DFT results

At the r²SCAN+rVV10//rev-vdW-DF2 level, the reaction SiH3F* → SiH3* + F* on Ru/Si-terminated CsCl-type RuSi(110) (remark: the same calculation in rev-vdW-DF2 missed its lab check; it probably has a faster way to split) shows a forward activation barrier from the adsorbed reactant of 1.15 eV and a transition-state energy relative to the gas-phase reactant of -0.77 eV. According to r²SCAN with a full core hole, an O atom (neighbours Ga at 1.87 Å (which has 4 O), Ga at 1.88 Å (4 O), Zn at 2.10 Å (5 O)) in amorphous multicomponent oxide with In, Ga and Zn cations in a mole ratio of 2:2:1 (quenched structure 2, no defects, broadening of 1 eV, energy axis shifted so the ZnO peak matches experiment) (remark: such values missed their lab check; a learned potential made the glass) has an E_onset (O K-edge, σ = 0.25 Mb) of 532.26 eV, a center of gravity of the O K-edge absorption from 528 to 548 eV of 538.57 eV, an O K-edge XAS peak position (1st of 2 peaks) of 534.5 eV and a position of the 2nd of 2 oxygen K-edge absorption peaks of 538.4 eV. According to B2GP-PLYP-D3(BJ)//ωB97X-D3(BJ), the gas-phase dissociative electron attachment e⁻ + ZrOCl → ZrCl⁻ + O (remark: not checked against measurements; spin-contaminated) has a minimum energy thermochemically required for the reaction at 0 K of 6.99 eV. According to rev-vdW-DF2, EtCOOH adsorbed on TiN(111), with a full layer of O in the places of the next N, and H on one O in three (not dissociated, surface concentration 1.08E14 cm-2) (remark: not checked against measurements; an idealized termination) has an energy of adsorption, negative when adsorption is favorable of -0.96 eV. According to HSEsol, Y on La's site in hexagonal La2O3 in P-3m1 (in its lowest form at each charge) (remark: the supercell may bias an open shell's anisotropy; not checked against measurements) has a min eig(Pij), elastic dipole tensor, q = -1, EF − E_VBM = 0 (positive for expansion) of -4.0 eV, an intermediate principal value of the elastic dipole tensor (positive = expansive) for charge state -1, Fermi level at the VBM of -2.8 eV and a P1 in the -1 charge state for EF = Ev (elastic dipole principal values ordered P1 ≥ P2 ≥ P3, positive for dilatation of the crystal) of -2.8 eV. At the rev-vdW-DF2 level, Zr substituting for W in free-standing monolayer 2H-WS2 (remark: not checked against measurements) shows a formation energy for charge state q = 0, with μ_Zr from hexagonal close-packed Zr and μ_W from body-centered cubic W of -0.43 eV. At the PBEsol ΔSCF on r²SCAN geometries level, W in an interstitial position (W_i) in 4H-silicon carbide in P63mc, no. 186 (4H polytype, charge 0, atom: Si with 4 C at 1.78 to 1.88 Å, 4.0 Å from the defect) (remark: such values missed their lab check; the frozen core may make Si's shifts 10 to 20% too large) shows a Si 2p XPS chemical shift vs. the equivalent site in the defect-free crystal of -0.23 eV and a Si 2p core-level binding energy shift relative to the average over Si sites in the perfect crystal of -0.25 eV. According to a collision-limit estimate on CCSD(T)//PBE0-D3(BJ), the gas-phase reaction HfCl3(NMe2) → HfCl3 + NMe2 (remark: not checked against measurements) has a log₁₀ of the upper-bound high-pressure-limit rate coefficient in s⁻¹ at 200 °C of -26.2, a log₁₀ of the upper-bound high-pressure-limit rate coefficient in s⁻¹ at 300 °C of -18.4 and a log₁₀ of the upper-bound high-pressure-limit rate coefficient in s⁻¹ at 400 °C of -12.8.